[DFT-r2SCAN] Ti₄NbCu₃ (space group P4/mmm, No. 123): density of states within about 0.2 eV of the Fermi level = 0.946 states/eV per atom, spin polarisation near the Fermi level = 5.15 %, largest spin moment on one atom = 0.835 μB
[DSH] Na₃TaSe₄ (space group I4̄2m, No. 121): calculated smallest direct gap = 4.565 eV
[HSE06+D3(BJ)] BeTe (space group R-3m): calculated smallest direct gap = 3.512 eV [experimental value: BeTe (zinc blende, F-43m): smallest direct gap 4.1 eV (300 K, optical reflection)]
[v2-sregTM] SnGeO₂ (space group P4mm, No. 99): calculated band gap = 0.62 eV
[HISS] Al₃AsSb₂ (space group P6₃mc, No. 186): calculated smallest direct gap = 1.378 eV, hole mass (harmonic mean over directions) = 0.262 m_e
[DFT-HSE06] Sc5SbP4 (space group Immm): volume = 20.0 Å³ per atom
[DFT-PBEsol] CdTa₃B₈ (space group P6/mmm, No. 191) (remark: doubtful: the cell is unstable against strain in DFT): elastic constant C11 = 538.1 GPa, elastic constant C12 = 81.65 GPa, elastic constant C13 = 83.01 GPa, elastic constant C33 = 147.0 GPa, elastic constant C44 = -18.66 GPa
[DFT-PBEsol] MgAlIn₂ (space group I4̄m2, No. 119): elastic Debye temperature = 187.8 K
[DFT-PBEsol] Sr₂PtAu (space group Amm2, No. 38) (remark: without LO-TO splitting): highest zone-center phonon frequency = 141 cm⁻¹
[HISS] CaIr2SiGe (space group I4mm): density of states within about 0.2 eV of the Fermi level = 0.200 states/eV per atom
[DFT-HSE06] Ba₄Cu (space group Pm3̄m, No. 221) (remark: without LO-TO splitting): highest zone-center phonon frequency = 107 cm⁻¹
[PET-OMAD-S (machine-learned potential)] MgMoSe₄ (space group P2/c, No. 13): shear modulus (Hill average) = 18.95 GPa, Young's modulus (Hill average) = 50.90 GPa, Poisson's ratio (Hill average) = 0.343, longitudinal speed of sound in a polycrystal = 3.866 km/s, transverse speed of sound in a polycrystal = 1.889 km/s, elastic Debye temperature = 223.0 K
[DFT-PBEsol] BaSrAl₄S₄Se₄ (space group C222, No. 21), pressure: 4 GPa: lowest optical phonon at the zone centre (negative if imaginary) = 27.21 cm⁻¹, mean electronic relative permittivity = 5.561, long-wavelength refractive index (mean over directions) = 2.358
[SG4] SrPbF₆ (space group R3̄, No. 148): shear modulus (Hill average) = 8.79 GPa, Young's modulus (Hill average) = 18.62 GPa, elastic constant C11 = 18.08 GPa, elastic constant C12 = -5.92 GPa, elastic constant C13 = 6.47 GPa
[DFT-PBEsol] CaBaTi₂O₆ (space group Amm2, No. 38) (remark: doubtful): hole mass (harmonic mean over directions) = 1.289 m_e
[MS1] V2Tl (space group I4/mmm): formation energy = 0.17 eV per atom
[DFT-PBEsol] HfTiCu (space group I4mm): lowest optical phonon at the zone centre (negative if imaginary) = 139.5 cm⁻¹
[optB88-vdW] ZrSn2Te6 (space group P-31m): density of states within about 0.2 eV of the Fermi level = 0.928 states/eV per atom
[DFT-PBEsol] PtZnSi₄N₄ (space group P4₂/mcm, No. 132): volume = 29.1 Å³ per atom
[HLE16] tungstenite (WS₂) (space group P6₃/mmc, No. 194), uniaxial [11̄00] strain of -4.5%: calculated smallest direct gap = 1.813 eV [experimental value: unstrained WS2 (P63/mmc): smallest direct gap 1.98 eV (300 K, A exciton transition energy, exciton binding not added)]
[DFT-HSE06] GeTiO₄ (space group P2₁/c, No. 14): calculated band gap = 3.22 eV
[DFT-HSE06] Al₄TiSnO₁₀ (space group Amm2, No. 38): density = 4.295 g/cm³, mean distance to the nearest neighbour = 1.860 Å, lattice constant a = 9.864 Å, lattice constant b = 3.608 Å, lattice constant c = 9.442 Å, mean distance from the Sn site to its 6 nearest neighbours = 2.053 Å
[DFT-HSE06] La₆Cu₂SiGeSe₁₄ (space group P3, No. 143): volume = 25.7 Å³ per atom
[rSCAN] CdY₂Ag (space group P4/mmm, No. 123), under biaxial strain of +1.2% in the (001) plane: density of states within about 0.2 eV of the Fermi level = 0.728 states/eV per atom, mean Fermi velocity = 3.922 10⁵ m/s